First-principles data

When Co migration by the vacancy mechanism in Os (space group P63/mmc) (on Os's site, paired with a vacancy of Os) is calculated with PBEsol on r2SCAN geometries (remark: not checked against measurements), the barrier to migration parallel to the (001) plane is 2.87 eV, the E$_{m}$ (3D), upper bound is 2.99 eV, the energy of the highest solute–vacancy exchange transition state above the lowest-energy solute–vacancy pair is 2.21 eV and the impurity–vacancy binding energy (positive if attractive) is 0.14 eV.
When Cu migration by the interstitial mechanism in NbC (space group Fm-3m) is calculated with RPBE on r2SCAN geometries (remark: not checked against measurements; the ideal crystal is unstable in this method), the migration energy for three-dimensional diffusion is 2.26 eV and the E$_{sol}$ of Cu at the highest saddle point (μ_Cu = E$_{bulk}$) is 7.79 eV.
We ran optB86b-vdW on r2SCAN geometries on vacancy-mediated migration of aluminum in Mo$_{2}$N (space group I4$_{1}$/amd, No. 141) (on Mo's site, paired with a vacancy of Mo) (remark: not checked against measurements; the host's order may not be its lowest; the perfect host can distort, which makes this less sure; activation energies built on it missed their lab check) and found that its energy barrier for migration parallel to [010] is 2.69 eV, its E$_{m}$ (3D), upper bound is 2.69 eV and its energy of the highest solute–vacancy exchange transition state above the lowest-energy solute–vacancy pair is 0.69 eV.
We ran RPBE on C migration by the interstitial mechanism in C54 TiSi2 (space group Fddd) (path: the lowest for long-range travel along one line) (remark: not checked against measurements) and found that its migration energy ΔE$_{m}$ is 0.85 eV.
We ran PBEsol on the Rh adatom on Si-terminated MnP-type RhSi(001) (ideal cut, lowest-energy termination) (remark: the same calculation in r2SCAN missed its lab check on pure metals' adatoms; its lowest form is Si vacancy plus Si adatom plus Rh adatom; may depend on the cell's size; may not be converged with the cell's size; this ideal face wouldn't be stable in equilibrium) and found that its barrier height for migration along the [010] direction is 0.73 eV, its activation energy for diffusion along [010] (formation + migration), stoichiometric crystal at 300 °C is 1.01 eV and its E‡ for migration parallel to [010], relative to the unreconstructed defect configuration is 0.64 eV.
We ran r2SCAN on vacancy-mediated migration of silver in Ta$_{2}$C (space group P$\bar{3}$m1, No. 164) (on Ta's site, paired with a vacancy of Ta) (remark: not checked against measurements; activation energies built on it missed their lab check) and found that its barrier to migration parallel to the (001) plane is 3.63 eV, its E$_{m}$ (3D), upper bound is 4.85 eV and its energy of the highest solute–vacancy exchange transition state above the lowest-energy solute–vacancy pair is 2.32 eV.
When vacancy-assisted diffusion of substitutional ruthenium on aluminum sites in Al (space group Fm$\bar{3}$m, No. 225) (path: the lowest for long-range travel) is calculated with r2SCAN, the migration energy ΔE$_{m}$ is 2.08 eV.
When Co$_\text{i}$ migration in HfZrO$_{4}$ (space group Pc, No. 7) (an ordered alloy, path: the lowest for long-range travel along one line, charge 0) is calculated with PBEsol (remark: not checked against measurements), the migration energy ΔE$_{m}$ is 1.67 eV.
When Ag$_\text{i}$ migration in TiN (space group Fm$\bar{3}$m, No. 225) is calculated with PBEsol on r2SCAN geometries (remark: not checked against measurements), the migration energy for three-dimensional diffusion is 0.61 eV and the E$_{sol}$ of Ag at the highest saddle point (μ_Ag = E$_{bulk}$) is 13.17 eV.
We ran RPBE on r2SCAN geometries on vacancy-mediated migration of copper in TaC (space group Fm$\bar{3}$m, No. 225) (on Ta's site, paired with a vacancy of Ta) (remark: not checked against measurements; activation energies built on it missed their lab check) and found that its migration energy for three-dimensional diffusion is 3.95 eV and its energy of the highest solute–vacancy exchange transition state above the lowest-energy solute–vacancy pair is 0.21 eV.
We ran RPBE on r2SCAN geometries on vacancy-mediated migration of cobalt in Ti$_{5}$Si$_{3}$ (space group P6$_{3}$/mcm, No. 193) (on Ti's site, paired with a vacancy of Ti) (remark: not checked against measurements; activation energies built on it missed their lab check) and found that its energy barrier for migration parallel to [001] is 2.45 eV, its E$_{m}$ (3D), upper bound is 3.07 eV and its energy of the highest solute–vacancy exchange transition state above the lowest-energy solute–vacancy pair is 2.11 eV.
We ran HSE06 on Ag$_\text{i}$ migration in zincite (ZnO) (path: the lowest for long-range travel within one plane, charge +1) (remark: not checked against measurements) and found that its migration energy ΔE$_{m}$ is 0.40 eV.